Calculations on interstitial C (charge -1; spin moment 1 μB; 1.2 Å into the amorphous SiO2 from the interface; nearest its centre are C at 0.0 Å, O at 1.3 Å and O at 1.3 Å) in a stack of 4H-SiC(1-100)/SiO<sub>2</sub> interface structure with PBEsol on HSE06 geometries (remark: atoms' shifts narrowly missed their lab check; one small model of the interface) yield a defect-induced C 1s core-level binding-energy shift without final-state effects, for an individual atom 3.4 Å from the defect centre of -3.26 eV, a defect-induced Si 2p core-level binding-energy shift without final-state effects, for an individual atom 3.5 Å from the defect centre of -0.26 eV, a defect-induced O 1s core-level binding-energy shift without final-state effects, for an individual atom 3.6 Å from the defect centre of -0.26 eV and a defect-induced Si 2p core-level binding-energy shift without final-state effects, for an individual atom 3.6 Å from the defect centre of -0.33 eV.